Computed values

According to OFR2, BaPt2As (I-42d) has a volume of 27.1 Å³/atom.

According to OFR2, Zr3Ir2RhIn3 (P-62m) has a density of states within about 0.2 eV of the Fermi level of 0.546 states/eV per atom.

According to HSE06, Sn3Mg2Se2Te3 (Immm) (under biaxial strain of +0.75% in the (001) plane) has a computed band gap of 0.69 eV.

According to r2SCAN, Zn4Hg3Se3Te4 (R3m) (under biaxial strain of +2% in the (0001) plane) has a volume of 29.6 Å³/atom.